Formula	Symmetry	Functional	G [GPa]	Young's modulus [GPa]
B4 Cr1 V1	R3m	DFT-r2SCAN	242.5	556
Gd1 La1 Pd1 Te3	Cmcm	DFT-r2SCAN	18	48
HfCoB4	Cmmm	DFT-r2SCAN	181.2	440
Au2 Nb3	I4/mmm	DFT-PBE	60	161